HSE06 run on trigonal NaO8Se2Tl3 [P-3m1] finished: computed electronic band gap = 4.54 eV
r²SCAN + SOC run on monoclinic Ca2O6PtSn [P21/c] finished: spin splitting of the valence band = 0.00 meV, α (VB spin splitting) = 0.00 eV Å, conduction-band spin splitting Δ_c = 0.00 meV, k-linear conduction-band spin-splitting coefficient = 0.00 eV Å
r²SCAN run on monoclinic Ag3F8Pu [C2/m] finished: E_form = -2.35 eV/atom
r²SCAN run on tetragonal O4PbRa2 [I4/mmm] finished: ab-plane hole mass = 2.4 mₑ, hole mass parallel to the c-axis = 1.1 mₑ
r²SCAN+U run on rhombohedral B2KO6U [R-3] finished: number of 3p electrons per potassium atom in filled states = 6.0, VBM-referenced center of mass of the occupied K 3p partial DOS = -11.73 eV, number of 6d electrons per uranium atom in filled states = 1.6, VBM-referenced center of mass of the occupied U 6d partial DOS = -4.25 eV, number of 5f electrons per uranium atom in filled states = 2.5, VBM-referenced center of mass of the occupied U 5f partial DOS = -1.50 eV
r²SCAN run on monoclinic Ca2MgRh2Sn3 [Cm] finished: bulk elastic modulus = 70 GPa
HSE06 run on MoO2F2 [Cmcm] finished: computed E_g (direct) = 5.49 eV, computed electronic band gap E_g with SOC included = 4.30 eV
r²SCAN run on cubic CoNiScSn [F-43m], 119Sn Mössbauer parameters finished: δ(Sn) relative to CaSnO3 or SnO2 = 1.26 mm/s, tin quadrupole splitting Δ = 0.00 mm/s